Calculated properties

Si(111) with a full layer of H, one on each top Si atom, etch step (*Si)3SiH + HF(g) → (*Si)2SiHF + *SiH (HF breaking the Si-Si back bond), surface area of 1.15 nm² per cell | transition-state theory on RPBE//r2SCAN+rVV10 (remark: r2SCAN+rVV10 missed its lab check on barriers) | log10 of the rate per vacant site in s⁻¹ for barrier crossing from the gas phase, 1 Torr and 25 °C -28.8 | log10 of the rate per vacant site in s⁻¹ for barrier crossing from the gas phase, 1 Torr and 250 °C -15.0 | log10 of the rate per vacant site in s⁻¹ for barrier crossing from the gas phase, 1 Torr and 600 °C -7.6
α-quartz SiO2(0001) with a silanol number of 9.7 OH/nm² (all geminal), etch step (*O)Si(OH)3 + H3PO4(g) → *OH + Si(OH)3(OPO(OH)2)(g) (H3PO4 breaking the last Si-O back bond; once the site has reacted with 1 H2O), simulation cell of 1.44 nm² | transition-state theory on rev-vdW-DF2//r2SCAN+rVV10 (remark: r2SCAN+rVV10 missed its lab check on barriers; a barrierless path may exist; a higher saddle may lie on the way; the products lie above the transition state) | base-10 logarithm of the reaction rate in s⁻¹ per unoccupied site, starting from the gaseous reactant at 1 Torr and 250 °C -5.8 | base-10 logarithm of the reaction rate in s⁻¹ per unoccupied site, starting from the gaseous reactant at 1 Torr and 600 °C -4.4 | base-10 logarithm of the first-order rate constant in s⁻¹ for reaction of the adsorbed reactant at 25 °C -13.4 | base-10 logarithm of the first-order rate constant in s⁻¹ for reaction of the adsorbed reactant at 250 °C -3.1 | base-10 logarithm of the first-order rate constant in s⁻¹ for reaction of the adsorbed reactant at 600 °C 2.3
2×1-reconstructed Si0.5Ge0.5(100) surface, one H per dimer atom, etch step (*Ge)2(*GeH)SiF + HF(g) → (*Ge)2SiF2 + *GeH2 (HF breaking the Si-Ge dimer bond), site with one Si atom initially bonded to one F (1.61 Å) and three Ge (2.38, 2.39, 2.45 Å), 1.22 nm² surface cell | transition-state theory on ωB97M-V//r2SCAN+rVV10 (remark: r2SCAN+rVV10 missed its lab check on barriers; one random arrangement of the alloy) | log10 of the rate per vacant site in s⁻¹ for barrier crossing from the gas phase, 1 Torr and 25 °C -15.8 | log10 of the rate per vacant site in s⁻¹ for barrier crossing from the gas phase, 1 Torr and 250 °C -7.7 | log10 of the rate per vacant site in s⁻¹ for barrier crossing from the gas phase, 1 Torr and 600 °C -3.2 | log10 of the first-order rate constant in s⁻¹ for reaction of the adsorbed reactant at 25 °C -10.9 | log10 of the first-order rate constant in s⁻¹ for reaction of the adsorbed reactant at 250 °C -1.0 | log10 of the first-order rate constant in s⁻¹ for reaction of the adsorbed reactant at 600 °C 4.3